Simulation summary

thermal ALD cycle Pt(CH2CHCH2)2 / purge / CH3OH / purge for Pt on Pt(111), doses: 10 Pa for 2 s then 100 Pa for 10 s, with 5 s purges
functional: a mean-field microkinetic model on r²SCAN+rVV10//rev-vdW-DF2 (worse than guessing on published processes)
remark: this model missed its lab check; the precursor already loosens a ligand as it lands; the model has no sink for the precursor's carbon, so any that stays limits growth; unlimited, CVD-like growth from an endless supply of gas, with solid C favoured
net number of Pt atoms deposited per unit area per cycle at 100 °C: 17 atoms/nm²
net number of Pt atoms deposited per unit area per cycle at 200 °C: 6100 atoms/nm²
net number of Pt atoms deposited per unit area per cycle at 400 °C: 3.3 atoms/nm²